DFT results

[PET-OMat-S (machine-learned potential)] Al4P2AsSb (R3m) (remark: without LO-TO splitting): maximum zone-center phonon frequency (no LO-TO splitting) = 426 cm^-1
[SevenNet-l3i5+D3(BJ) (machine-learned potential)] Hf₂ZrGeO₈ (C222): formation energy = -3.0 eV per atom
[optB88-vdW] Pb2Hg4Se3S3 (P1), +2% biaxial strain in the (001) plane: theoretical direct band gap = 1.294 eV
[TASK] Ag2HgSnS2TeSe (P1): theoretical bandgap = 0.5 eV